First-principles data

## L12 CrPd3, +4.5% [110]/[001] shear strain
DFT (r2SCAN) results
remark: not the ground state
lowest optical phonon frequency at Γ (imaginary shown as negative): 131.1 cm⁻¹

## lithium fluorosulfonate (space group C2/m, monoclinic), +1.5% biaxial strain parallel to (001)
DD-RSH-CAM results
computed band gap: 12.0 eV

## CdPbSe2 (space group R3m, rhombohedral), same cell size and shape as PbHgSe2
DFT (LDA) results
lowest optical phonon frequency at Γ (imaginary shown as negative): 25.41 cm⁻¹

## tin(IV) sulfide (space group R-3m, rhombohedral), -1.6% biaxial strain parallel to (0001)
HSE06+D3(BJ) results
computed band gap: 2.3 eV
experiment: SnS2 (P-3m1): band gap 2.1 eV (n-type)